Simulation summary

crystal  measured  method  remark  result
RbMnF3(111)/Mg3Nb6O11(0001) interface  -  r²SCAN+rVV10 with HSE06 band edges  -  VBM of RbMnF3 relative to Mg3Nb6O11 -4.45 eV; CBM of RbMnF3 relative to Mg3Nb6O11 -0.14 eV
Ca4As2O(001)/CaF2(111) interface  -  r²SCAN+rVV10 with HSE06 band edges  -  VBM of Ca4As2O relative to CaF2 6.14 eV; CBM of Ca4As2O relative to CaF2 -1.50 eV
Fm-3m MgO(100) on P63mc AlN(10-10)  the interface of AlN with MgO: valence band offset = 0.2 eV (AlN's edge is the higher, film, XPS), conduction band offset = 1.5 eV (MgO's edge is the higher, film, XPS)  r²SCAN+rVV10  this method missed its lab check  VBM of MgO relative to AlN -0.92 eV; CBM of MgO relative to AlN -0.05 eV
GaAs(100)/c-BN(100) interface  -  r²SCAN+rVV10 with HSE06 band edges  -  VBM of GaAs relative to BN 2.89 eV; CBM of GaAs relative to BN -1.60 eV
CuInS2(110)/BeTe(110) interface  -  r²SCAN+rVV10  -  VBM of CuInS2 relative to BeTe -0.10 eV
MgGeP2(001)/Si(100) interface, lattice match 3  -  r²SCAN+rVV10 with HSE06 band edges  this method missed its lab check  VBM of MgGeP2 relative to Si -0.23 eV; CBM of MgGeP2 relative to Si 0.74 eV
CaCd2As2(0001)/HfS2(0001) interface  -  r²SCAN+rVV10 with HSE06 band edges  -  VBM of CaCd2As2 relative to HfS2 1.51 eV; CBM of CaCd2As2 relative to HfS2 0.57 eV
SiC(110) [F-43m]/cubic ZnS(110) interface  -  r²SCAN+rVV10 with HSE06 band edges  -  VBM of SiC relative to ZnS 0.40 eV; CBM of SiC relative to ZnS -0.78 eV